Simulation summary

Q: What does hybrid DFT (HSE06) give for CuIn<sub>2</sub>LiSe<sub>3</sub>Te (No. 8)?
A: The mean distance from Te to its 4 nearest neighbours is 2.718 Å and the mean distance from Se to its 4 nearest neighbours is 2.560 Å.

Task: estimate the DFT (r2SCAN) result for Hg<sub>3</sub>STe<sub>2</sub> (No. 9).
Answer: mean distance from Te to its 4 nearest neighbours 2.837 Å